Computed values

[PBEsol] orthorhombic rubidium potassium palladium bromide (RbKPdBr4) (No. 47) (remark: doubtful): average high-frequency dielectric constant = 3.124, directionally averaged long-wavelength refractive index = 1.767
[r²SCAN] spinel hafnium(IV) nitride: average high-frequency dielectric constant = 8.003, directionally averaged long-wavelength refractive index = 2.829, optical birefringence (extraordinary minus ordinary) = 0.000